Computed values

formula, system, theory, remark, average out-of-plane polar cation–anion displacement in the bulk [angstrom]
wurtzite Al0.86Sc0.14N(0001) capacitor with short-circuited Ta(111) electrodes, "8 cation planes thick, ordered alloy with zigzag chains of the rarer cation, bcc Ta strained to fit the film, abrupt single-domain model", r²SCAN+rVV10, not checked against measurements, 0.56
"thin-film Al0.67Sc0.33N(0001) capacitor (wurtzite phase, IrO2-terminated SrIrO3(001) electrodes, short-circuited)", "8 cation planes thick, ordered alloy with zigzag chains of the rarer cation, cubic perovskite SrIrO3 strained to fit the film, single domain, polarity named as it started", r²SCAN+rVV10, not checked against measurements, 0.50
a shorted capacitor of wurtzite Al0.67Sc0.33N (0001) between Pt(111) electrodes, "8 cation planes thick, ordered alloy with zigzag chains of the rarer cation, fcc Pt strained to fit the film, abrupt single-domain model, with Ru in place of the metal of the electrode's first plane at its top interface, polarized away from the top interface", r²SCAN+rVV10, not checked against measurements, 0.50
(0001)-oriented wurtzite-type Zn0.67Mg0.33O between Mo-terminated MoN(0001) electrodes at zero bias, "8 cation planes thick, ordered alloy with zigzag chains of the rarer cation, NiAs-type MoN strained to fit the film, single domain", r²SCAN+rVV10, not checked against measurements, 0.61
T-phase (P4mm) PbTiO3 (001) layer between two grounded Cu (001) contacts, "16 cation planes thick, ending in TiO2 below and PbO above, fcc Cu strained to fit the film, abrupt single-domain model, polarized toward the top interface", r²SCAN+rVV10, not checked against measurements, 0.41
WZ Al0.86B0.14N(0001) between (0001)-oriented ruthenium plates with no voltage across them, "8 cation planes thick, ordered alloy with zigzag chains of the rarer cation, hcp Ru strained to fit the film, single domain", r²SCAN+rVV10, not checked against measurements, 0.56
a shorted capacitor of wurtzite GaN (0001) between Nb(110) electrodes, "8 cation planes thick, bcc Nb strained to fit the film, single domain", r²SCAN+rVV10, not checked against measurements, 0.64
WZ Zn0.67Mg0.33O(0001) between (0001)-oriented titanium plates with no voltage across them, "8 cation planes thick, ordered alloy with zigzag chains of the rarer cation, hcp Ti strained to fit the film, single domain", r²SCAN+rVV10, not checked against measurements, 0.61